Computed values

Compound & Symmetry & Theory & Remark & Electron band mass [m_0] \\
\hline
K₂LiScI₆ & #87 & BEEF-vdW & doubtful & 2.50 \\
LuSc3C2F4 & Cm & r2SCAN+SOC & doubtful & 0.66 \\
RbBrF₂ & #194 & rMGGAC & - & 1.24 \\
ordered SnSe₁.₇₅S₀.₂₅ & #160 & mBEEF & - & 0.40 \\
Rb2PdSeS & C2/m & HSE & doubtful & 0.65 \\
YScNb2O8 & I-4 & HLE17 & - & 4.83 \\
ordered InP₀.₄As₀.₆ & #119 & MGGAC & - & 0.09 \\
Ca₂Na₂SeTeF₂ & #99 & GGA-PBEsol & - & 0.30 \\
Cs₂LiOCl & #123 & DFT-LDA & - & 0.39 \\
ordered GaP₀.₈Sb₀.₂ & #119 & optB88-vdW & - & 0.05 \\
Cs4AuAgAs2 & C2/m & MS1 & doubtful & 0.44 \\
HfZr₂SSe₅ & #8 & DFT-LDA & doubtful & 0.48 \\
CsAsS₂ & #166 & vdW-DF-C09 & - & 0.20 \\
Al5PAs2Sb2 & R3m & r²SCAN & - & 0.35 \\
RbNaMgO₂ & #15 & TM & - & 0.35 \\
CdSnGeZnO₄ & #6 & optB88-vdW & - & 0.26 \\